compound  system  functional  remark  Gibbs energy of the third intermediate relative to the separated reactants (with the bond whole and a new group other than water on the metal, 25 °C) [kJ/mol]  Gibbs energy of the fourth transition state relative to the separated reactants (2 H transfers, 25 °C) [kJ/mol]  Gibbs energy of the fourth intermediate relative to the separated reactants (with the bond whole and a new group other than water on the metal, 25 °C) [kJ/mol]  Gibbs energy of the fifth transition state relative to the separated reactants (Zr-O breaks, 25 °C) [kJ/mol]  Gibbs energy of the product complex relative to the separated reactants (25 °C) [kJ/mol]
the aqueous cleavage of the Zr-O bond of Zr(OH)3-OSi(OH)3 (a cluster model of a silicate of Zr) by H2O2 (keeping its O-O bond)  3 further explicit waters, etchant at 1 mol/L, a path on which the metal first binds the new group  ωB97M-V/SMD//B3LYP-D4  this method missed its lab check; includes the metal's uptake of water; the metal may hold too few waters; forms with a further bridge, which can be much lower, were left out  -57.2  -11.7  -20.3  -0.3  -24.5